Simulation summary

We ran r2SCAN on Si<sub>6</sub>CSn<sub>4</sub>Ge (P1, #1) (under 6 GPa pressure) and found that its longest distance from Si to its first shell of neighbours is 2.595 Å and its change in volume is -6.476 %.

When Ca<sub>2</sub>Ir<sub>3</sub>Si (R-3m, #166) is calculated with vdW-DF-cx (remark: doubtful: it includes the strain energy of another functional's geometry), the energy of formation is -0.65 eV per atom.

We ran PBEsol on BaSiOSe<sub>2</sub> (P2<sub>1</sub>2<sub>1</sub>2<sub>1</sub>, #19) (remark: without LO-TO splitting) and found that its top optical phonon is 925 cm⁻¹.

When MnFePt2Ni4 (P-4m2) is calculated with PBEsol, the net moment is 0.99 μB per atom.